First-principles data

With DFT-PBEsol, we obtain for the band of the O-H stretch of hydrogen-bonded OH bonded to Si (the higher in wavenumber of 2 such; one mode per cell) at the reacting site after the step O-Ru(EtCp)* + N2H4 → O-Ru(NHNH2)* + EtCpH (earlier: Ru(EtCp)(dmpd) binds at O-H and loses dmpd as Hdmpd; dmpd = 2,4-dimethylpentadienyl) on (101) surface of α-cristobalite SiO2 with 4.9 Q³ silanols/nm² (cell area 1.6 nm²) (remark: the product may have lower forms) an average bond length for the stretching mode of 1.002 Å.
With DFT-r2SCAN, we obtain for the S_O-Si_Hf complex in monoclinic HfO2 [#14] (net charge 0, at the O lattice position having 4 Hf atoms 2.14 to 2.25 Å away) a Bader charge of one O atom 4.0 Å from the defect center of -1.35 e and a Bader charge of one Hf atom 4.1 Å from the defect center of 2.64 e.